Simulation summary

* amorphous In-Ga-Zn oxide (In:Ga:Zn = 1:4:1), O atom (bonded to 2 Ga and 1 Zn; 2.73 Å from the defect) at an O vacancy holding two H (charge 0; as two H on metals; the missing O was bonded to 3 Ga; nearest metals Ga at 2.1 Å, Ga at 2.3 Å, Ga at 2.9 Å, Zn at 3.0 Å and Ga at 3.2 Å): r2SCAN (remark: not checked against measurements; a learned potential made the glass; includes a lasting rearrangement of the glass; with the core hole its sign may differ) O 1s BE shift (initial state only) vs. mean O BE of the defect-free film 0.07 eV, ΔE_B(O 1s, initial state) with respect to the same site in the defect-free cell -0.29 eV
* zinc blende GaAs, Cu at the Ga position paired with B at the Ga position, charge state -2: r2SCAN QTAIM charge of a single As atom 1.2 Å away from the defect centre -0.45 e, As Bader charge averaged over 2 atoms located 2.9 Å from the center of the defect -0.54 e, As Bader charge averaged over 2 atoms located 3.1 Å from the center of the defect -0.58 e, Ga Bader charge averaged over 2 atoms located 3.3 Å from the center of the defect 0.65 e, Ga Bader charge averaged over 2 atoms located 3.4 Å from the center of the defect 0.65 e, QTAIM charge of a single As atom 3.9 Å away from the defect centre -0.54 e
* AbC–AccA-stacked antiparallel van der Waals heterobilayer of GaSe-type InS on SnSe2, bottom-up stacking notation, uppercase anions, strained into a commensurate 1×1 cell: rev-vdW-DF2 with spin-orbit coupling (remark: not checked against measurements) zone-center VBM energy with the top-side vacuum level set to zero -6.144 eV, proportion of the valence-band-edge state localised in layer 1 from the bottom 100 %, proportion of the valence-band-edge state localised in layer 2 from the bottom 0.00 %, CBM at M vs. vacuum (top surface) -5.459 eV, share of the CBM partial charge density in layer 1 from the bottom 96 %, share of the CBM partial charge density in layer 2 from the bottom 4 %
* interstitial H in the near-interface region of a pseudomorphic In0.5Ga0.5P/GaAs(001) heterostructure, depth 4.2 Å in GaAs from interface 1, 1 As + 1 Ga neighbours for q = +1, 1 Ga for q = -1: r2SCAN (remark: one site in one model; a metastable level in HSE06; the same calculation in HSE06 missed its lab check) 0/-1 CTL relative to the GaAs VBM 0.26 eV